Simulation summary

rhombohedral SnCdTe2 (11-20) in No. 166, d_slab = 8.9 Å by MACE-MPA-0 (machine-learned potential) => surface energy per unit area 0.13 J m⁻²